{"formula": "La6BiSe4", "sg": "Cmcm", "xc": "r²SCAN+rVV10", "average La Bader charge [e]": 1.33, "average Bi Bader charge [e]": -1.85, "average Se Bader charge [e]": -1.54}
{"formula": "BaCu2SnSeS3", "sg": "No. 1", "xc": "r²SCAN+rVV10", "S a-axis RMS displacement at 298 K [Å]": 0.108, "r.m.s. amplitude of vibration of sulfur parallel to the b axis at 298 K [Å]": 0.126, "298 K rms displacement ⟨u_c²⟩^(1/2) of sulfur atoms [Å]": 0.105}
{"formula": "O60La40 glass", "case": "nickel in an interstitial position, mean of the individual site values", "xc": "HSE06", "remark": "this method failed its lab check; a learned potential made the glass", "triple donor level (3+/2+) above Ev [eV]": 1.00, "triple donor level (3+/2+) below Ec [eV]": 3.77, "double donor level (2+/+) above Ev [eV]": 2.51, "double donor level (2+/+) below Ec [eV]": 2.26, "donor level (+/0) above Ev [eV]": 3.47, "donor level (+/0) below Ec [eV]": 1.30}
{"formula": "SrIrGa3Al", "sg": "No. 51", "xc": "r2SCAN", "modulus of the iridium nuclear quadrupole coupling e²Qq/h [MHz]": 82.5, "highest nuclear quadrupole resonance frequency of iridium [MHz]": 41.7}